{"formula": "gaseous Ru(EtCp)(CH3)", "xc": "ωB97X-D3(BJ)", "μ_tot [D]": 1.28}
{"formula": "amorphous-phase Ga2O3", "case": "O atom (neighbours Ga at 1.86 Å (which has 4 O), Ga at 1.93 Å (3 O), Ga at 1.96 Å (6 O); 3.17 Å from the defect) at interstitial H (charge 0; as a hydroxyl; nearest metals Ga at 2.4 Å, Ga at 2.6 Å, Ga at 2.6 Å, Ga at 3.2 Å and Ga at 3.2 Å)", "xc": "LAK on r2SCAN geometries", "remark": "a learned potential made the glass; this form is never the stable one in HSE06", "l = 0 component of the spin population in the atom's PAW augmentation sphere [electrons]": 0.013, "spin-up minus spin-down p occupancy of the atom's PAW sphere [electrons]": 0.055}
{"formula": "ZrO2 in the tetragonal P42/nmc structure with Ga replacing 6.25% of the cations, charge-balanced by vacancies on 1.56% of the O sites", "case": "lattice-matched to the polar phase's (001) plane under +1% biaxial strain, own minimum-energy orientation, cation disorder from a single Zr30Ga2O63 SQS", "xc": "r2SCAN+rVV10", "remark": "the tetragonal cell is distorted, and is tetragonal only on average", "effective number of nearest neighbors of Ga": 4.0, "mean bond length at Ga sites [angstrom]": 1.877, "effective number of nearest neighbors of Zr": 6.2, "mean bond length at Zr sites [angstrom]": 2.137, "effective number of nearest neighbors of O": 3.0, "mean bond length at O sites [angstrom]": 2.120}
{"formula": "freestanding (110) film of cubic-phase CeO2 (fluorite, space group Fm-3m) with a thickness of 5 cation layers", "case": "without adsorbed species", "xc": "one-shot HSE06 on r2SCAN+rVV10 orbitals and geometries", "remark": "not checked against measurements; one-shot gaps come out too wide in this compound; the k-mesh can miss a band edge", "χ (mean of both faces) [eV]": 1.57, "computed electronic band gap (counting any surface states) [eV]": 4.03}
{"formula": "gas-phase reaction IrF6 + SiH4 → IrHF5 + SiH3F", "xc": "PBE0-D3(BJ)", "remark": "not checked against measurements", "reaction enthalpy change, ΔH_rxn (298 K) [kJ/mol]": -124.4, "reaction entropy at 298 K and 1 bar [J/(mol K)]": 43}
{"formula": "alpha-aluminum(III) oxide", "sg": "R-3c", "case": "gold at an interstitial site, total magnetization (μB): 0 for q = +1, 1 for q = 0, metastable minimum for q = +1", "xc": "DD-r2SCAN", "remark": "one charge is never the lowest (negative U)", "mass-weighted lattice relaxation ΔQ between the +1 and 0 charge states [amu^½ Å]": 3.80, "largest shift in atomic position between the relaxed +1 and 0 charge states [angstrom]": 0.23}
{"formula": "substitutional Sn at the Si site 0.6 Å below the Co/Si-terminated CoSi(100) surface", "case": "Sn displaced from the lattice site after relaxation", "xc": "r2SCAN+rVV10 on rescaled rev-vdW-DF2 geometries", "remark": "the same calculation in rev-vdW-DF2 missed its lab check on pure metals; the slab may have a lower magnetic state", "solute segregation energy (zero at the corresponding site 4.4 Å deep, negative where this site is more stable) [eV]": -1.66}
{"formula": "cubic copper (Cu)", "sg": "Fm-3m", "case": "substrate-free layer, 3.04 nm thick, parallel to the (100) plane, 17 monolayers", "xc": "RPBE on rescaled r2SCAN geometries", "remark": "not checked against measurements", "energy per atom relative to the bulk crystal at 0 K [eV/atom]": 0.060, "(E − E_bulk)/A at 0 K (A the nominal surface area) [J m⁻²]": 1.21}